When KHf2N3 (space group P-3m1) is calculated with HSE, the theoretical bandgap is 2.75 eV.
When Sr2Y3O3N2 (space group I4/mmm) is calculated with r2SCAN+rVV10, the density ρ is 5.65 g/cm3, the energy relative to competing phases is 92 meV atom⁻¹, the E_coh per atom is 6.14 eV/atom and the density of states at the Fermi level is 0.14 per eV per atom.